## a-InGaZnO (In:Ga:Zn = 5:1:6), O atom (bonded to 4 In; 3.10 Å from the defect) at an O vacancy holding two H (charge +2; as one H on metal and a hydroxyl; the missing O was bonded to 3 In; nearest metals In at 2.0 Å, In at 2.3 Å, In at 2.6 Å, In at 2.9 Å and In at 3.3 Å)
r²SCAN results
remark: such values missed their lab check; a learned potential made the glass
¹⁷O quadrupole coupling constant (C_Q): 1.40 MHz
EFG asymmetry parameter η: 0.87

## gas-phase dissociation InMe(dmae)⁺ → InMe + dmae⁺ (rearranged), dmae: 2-dimethylaminoethoxo
ωB97M-V//ωB97X-D3(BJ) results
remark: not checked against measurements
dissociation energy at 0 K: 1.76 eV

## hydroxylated wurtzite ZnO(0001), with 5.6 bridging OH per nm², etch step *Zn + *OH + HCl(g) → *Zn-Cl + H2O(g) (HCl turning OH into H2O), 1.08 nm² cell
r2SCAN+rVV10 results
remark: the polar slab has an unscreened field
d(Zn–Cl) of the new bond in the product: 2.45 Å

## Pca2_1 Hf0.5Zr0.5O2 (001) slab in vacuum (4 cation layers), polar axis c, Hf and Zr in alternate planes, 1×2 cell, with 1 × (O²⁻ added on the positive face and O²⁻ taken off on the negative face) per 53 Å² cell
r2SCAN on r2SCAN+rVV10 geometries results
remark: not checked against measurements; it may have no barrier to the lower form; only metastable
surface energy σ (mean of both faces): 1.99 J/m²
E − E(bulk monoclinic P21/c): 874.7 meV per cation
vacuum level of the positively polarized surface relative to the negatively polarized surface: 0.73 eV

## gas-phase dissociative electron attachment e⁻ + GeMe3(acac) → GeMe3⁻ + acac, acac: acetylacetonato
r2SCAN-D4//ωB97X-D3(BJ) results
remark: not checked against measurements
thermochemical onset at 0 K: 2.04 eV

## zinc-blende Ge0.5Si0.5 in F-43m, palladium interstitial defect (Pd_i), with the pure elements as reservoirs
r2SCAN with HSE06 band edges results
remark: a lower state may be missing; not checked against measurements
defect formation energy with E_F halfway between the VBM and CBM: 0.95 eV
equilibrium charge state for a mid-gap Fermi level: 0.00 e

## HfN (hafnium nitride) in Fm-3m, W solute, rich limits set by the pure elements or spontaneous vacancies, ignoring other compounds
PBEsol on r2SCAN geometries results
remark: not checked against measurements
equilibrium E_a for interstitial diffusion from the ground-state site, Hf-rich: 10.26 eV
equilibrium E_a for interstitial diffusion from the ground-state site, N-rich: 12.15 eV

## hydroxylated monoclinic HfO2 (-111) facet with 2.3 terminal OH and 2.3 μ-OH groups per nm², F atom (bonded to W, and to Hf of the surface; one of 3 alike) of intact adsorbed WF6, coverage 0.76 per nm²
PBEsol ΔSCF on r2SCAN+rVV10 geometries results
remark: not checked against measurements
F 1s XPS chemical shift referenced to the F atom bonded to W in the free WF6 molecule: -3.31 eV

## Cl adatom on NH2/H-terminated GaN(10-10) (one NH2 per top Ga, one H per top N), coverage 1.01 per nm²
r2SCAN+rVV10 results
deformation energy of the substrate: 1.64 eV
interaction energy of adsorbate and substrate frozen in their adsorbed geometries: -3.28 eV
dispersion component of the adsorption energy from the nonlocal correlation functional: -0.15 eV
ΔE_ZPE on adsorption: 0.02 eV
highest harmonic vibrational frequency of the adsorbate: 160 1/cm

## Σ51 (551)[1-10] symmetric tilt grain boundary in rock-salt TaC
RPBE results
remark: not checked against measurements
W_sep: 4.33 J/m²

## Ir in Fm-3m, iridium vacancy (V_Ir), in a larger cell of 256 sites
r²SCAN results
remark: this method missed its lab check on diffusion in compounds, but not in pure metals
migration energy: 2.74 eV

## c-C(CHCH3)CHCHCHCH/Ni(111)
r2SCAN+rVV10//rev-vdW-DF2 results
remark: the same calculation in rev-vdW-DF2 missed its lab check on binding energies
harmonic Gibbs free energy of adsorption at 10 Pa and 200 °C: -1.59 eV
harmonic Gibbs free energy of adsorption at 10 Pa and 300 °C: -1.29 eV
harmonic Gibbs free energy of adsorption at 10 Pa and 400 °C: -1.00 eV